{"formula": "TmCuSb2", "sg": "P4/nmm, #129", "xc": "r²SCAN", "antimony 5p occupation number per atom": 3.6, "occupied Sb 5p band center relative to the Fermi level [eV]": -3.38}
{"formula": "V4Cr2Mn3", "sg": "P-3m1, #164", "xc": "r²SCAN", "vanadium 3d occupation number per atom": 3.9, "occupied V 3d band center relative to the Fermi level [eV]": -1.76, "chromium 3d occupation number per atom": 5.2, "occupied Cr 3d band center relative to the Fermi level [eV]": -1.90, "manganese 3d occupation number per atom": 5.7, "occupied Mn 3d band center relative to the Fermi level [eV]": -2.61}
{"formula": "C2H6OS", "sg": "P21/c", "xc": "r2SCAN+rVV10", "carbon 2p occupation number per atom": 3.4, "C 2p-band center vs. VBM (occupied states) [eV]": -5.13, "hydrogen 1s occupation number per atom": 0.6, "H 1s-band center vs. VBM (occupied states) [eV]": -5.33, "oxygen 2p occupation number per atom": 4.9, "O 2p-band center vs. VBM (occupied states) [eV]": -2.72}
{"formula": "CoAl4", "sg": "Cmmm, #65", "xc": "r²SCAN", "cobalt 3d occupation number per atom": 8.1, "occupied Co 3d band center relative to the Fermi level [eV]": -1.92, "aluminum 3p occupation number per atom": 2.1, "occupied Al 3p band center relative to the Fermi level [eV]": -4.06}
{"formula": "Ca4Pd2Pt", "sg": "R-3m, #166", "xc": "r²SCAN", "palladium 4d occupation number per atom": 9.7, "occupied Pd 4d band center relative to the Fermi level [eV]": -2.88, "platinum 5d occupation number per atom": 9.5, "occupied Pt 5d band center relative to the Fermi level [eV]": -2.93}
{"formula": "LiBaInF6", "sg": "P-31c, #163", "xc": "r²SCAN", "fluorine 2p occupation number per atom": 5.7, "F 2p-band center vs. VBM (occupied states) [eV]": -0.93}
{"formula": "C6H14N4O8S2", "sg": "Cc, #9", "xc": "r2SCAN+rVV10", "carbon 2p occupation number per atom": 2.7, "C 2p-band center vs. VBM (occupied states) [eV]": -5.48, "hydrogen 1s occupation number per atom": 0.5, "H 1s-band center vs. VBM (occupied states) [eV]": -7.96, "oxygen 2p occupation number per atom": 4.9, "O 2p-band center vs. VBM (occupied states) [eV]": -3.79}
{"formula": "KNaPbF6", "sg": "P-31c", "xc": "r²SCAN", "potassium 3p occupation number per atom": 6.0, "K 3p-band center vs. VBM (occupied states) [eV]": -8.47, "lead 6s occupation number per atom": 0.8, "Pb 6s-band center vs. VBM (occupied states) [eV]": -5.27, "lead 6p occupation number per atom": 0.7, "Pb 6p-band center vs. VBM (occupied states) [eV]": -2.10}